| crystal | symmetry | method | remark | RPBE energy of CO$_{2}$ fragments coadsorbed on neighboring sites [eV] |
|---|---|---|---|---|
| GaTlS (10$\bar{1}$0) | P31m | RPBE | on (10−10), C nearest to Tl, O to Ga and Tl | 1.03 |